First-principles data

Task: estimate the HISS result for W on In's site in InGaZnO4 (P2/m) (with its cations ordered, on the In site with 6 O neighbours at a mean 2.19 Å, net spin 1 μB at charge +2 and 2 μB at charge +1) (remark: from an extrapolated curve; such barriers missed their lab check, and real ones can be far lower).
Answer: classical hole trapping barrier from configuration-coordinate potential energy curves, defect charge +1 before capture 1.19 eV

Q: What does transition-state theory on HSE06-D3(BJ)//r2SCAN+rVV10 give for the reaction O-H* + O-BCl2* → (O)2BCl* + HCl (later ligand exchange; following O-H* + BCl3 → O-BCl2* + HCl; the grafted B is bonded to one O of the surface) on α-cristobalite SiO2(101) with 4.9 single Si-OH groups per nm² (1.63 nm² supercell) (remark: r2SCAN+rVV10 missed its lab check on barriers)?
A: The lg(k/s⁻¹) at 100 °C is 0.2, the lg(k/s⁻¹) at 200 °C is 2.4, the lg(k/s⁻¹) at 300 °C is 3.8 and the lg(k/s⁻¹) at 400 °C is 4.8.